ordered TaTe1.25Se0.75 (Cm, monoclinic) by HSEsol (remark: doubtful: it includes the strain energy of another functional's geometry) → enthalpy of mixing ΔH_mix from the P-3m1 end members TaSe2 and TaTe2 6.903 meV per atom
ordered TaTe0.25Se1.75 (P3m1, trigonal) by rVV10 (remark: doubtful: the cell and its end members may not have kept one structure) → enthalpy of mixing ΔH_mix from the P-3m1 end members TaSe2 and TaTe2 5.745 meV per atom